| compound | symmetry | method | result |
|---|---|---|---|
| CuAu-ordered Al0.5Ga0.5N | - | r2SCAN | density ρ 4.746 g/cm^3; average nearest-neighbor distance ⟨d_NN⟩ 1.906 Å; average distance d_avg from Ga to the 4 nearest atoms 1.951 Å; average distance d_avg from Al to the 4 nearest atoms 1.891 Å |
| Au2NiIn | #139 | PBEsol | volume 16.1 A^3/atom |